crystal & system & theory & remark & core-level In 3d5/2 binding-energy shift (relative to In bonded to 3 C and N in gaseous InMe2(dmp)) [eV] \\
\hline
clean a-InGaZnO4 slab & In atom (in C6H15InN; bonded to 2 C and N, and to O of the surface) of reacted (3-dimethylaminopropyl)dimethylindium (split into C6H15InN (on O) and CH3 (on In)), coverage = 0.86/nm2 & PBEsol ΔSCF on r²SCAN+rVV10 geometries & not checked against measurements; one small patch, and a learned potential made the glass; other products may be lower & 1.09 \\